First-principles data

- low-density amorphous InGaZnO4 (4.75 g/cm³), O atom (of a hydroxyl; neighbours Ga at 1.98 Å (which has 4 O), In at 2.32 Å (5 O); H at 0.962 Å; 0.96 Å from the defect) at interstitial H (charge -1; as a hydroxyl; nearest metals Ga at 2.6 Å, In at 2.9 Å, In at 3.0 Å, Ga at 3.8 Å and Zn at 3.8 Å): LAK ΔSCF on r2SCAN geometries (remark: a learned potential made the glass; metals trap two of the electrons, and in HSE06 such forms are almost never as stable as charge +1; without the cell's charged background, about 0.2 eV higher per unit of positive charge) core-level O 1s binding-energy shift (relative to its element's mean in the defect-free film) 0.57 eV